Simulation summary

- Na8GeP4 (Fd-3m): hybrid DFT (HSE06) calculated minimum direct band gap 1.08 eV, calculated electronic band gap Eg with SOC included 1.03 eV
- WFe3Ir4 (C2/m): DFT (r2SCAN) shortest Fe–Ir bond length 2.63 angstrom, shortest W–Ir bond length 2.65 angstrom
- RbMgNpTe3 (Cmcm): r²SCAN+rVV10 Rb 4p orbital occupancy per atom 6.0, mean energy of the filled rubidium 4p states measured from the valence band edge -11.80 eV, Np 6d orbital occupancy per atom 2.0, Np 5f orbital occupancy per atom 4.2, mean energy of the filled neptunium 5f states measured from the valence band edge -0.83 eV, Te 5s orbital occupancy per atom 1.8
- C9H20Cl4N4O2Si (P21): r²SCAN+rVV10 DOS effective mass md* of the conduction band 4.7 m_0, effective density of states for electrons at room temperature 2.6e+20 per cm³, spacing of the two lowest CBs 0.00 eV, hole effective mass 9.2 m_0, hole DOS effective mass 9.3 m_0, valence band effective density of states Nv at room temperature 7.2e+20 per cm³
- C14H18BrF2NO3 (P21): r²SCAN+rVV10 electric field gradient Vzz at N -8.83 ×10²¹ V/m², (Vxx − Vyy)/Vzz at the N site 0.27, N quadrupolar coupling constant CQ (absolute value) 4.36 MHz, highest pure quadrupole resonance frequency of nitrogen 3.57 MHz, electric field gradient Vzz at Br 77.1 ×10²¹ V/m², (Vxx − Vyy)/Vzz at the Br site 0.10
- Sr2PtSb2 (C2/m): r²SCAN+rVV10 average volume per atom 29 Å^3/atom
- BaPd2Bi2 (I4/mmm): r²SCAN+rVV10 ΔHf -0.7 eV per atom
- Nb2ZnAl3 (P63/mmc): DFT (r2SCAN) plasma frequency 3.67 eV, rms electron group velocity at EF 5.48 ×10⁵ m/s, interconnect figure of merit ρλ 20.7 ×10⁻¹⁶ Ω m², min. plasma freq. 3.48 eV, maximum plasma energy ħω_p 4.02 eV, product of bulk resistivity and mean free path (ρ0λ) along the optimal axis 18.1 ×10⁻¹⁶ Ω m²
- Ba3ZnAl4 (Pmmn): DFT (r2SCAN) wavelength of the dip in R(λ) 390 nm, reflectance at the dip 47 %
- Ba2Au4GaSi3 (P-4m2): DFT (r2SCAN) shortest Au–Si bond length 2.61 angstrom, shortest Au–Ga bond length 2.63 angstrom, shortest Ba–Au bond length 3.46 angstrom
- La4RuSeS2 (P2/m): r²SCAN+rVV10 electronic DOS at the Fermi energy 0.69 per eV per atom
- Ti3TaPd2 (P4/mmm): DFT (r2SCAN) calculated band gap Eg 0.0 eV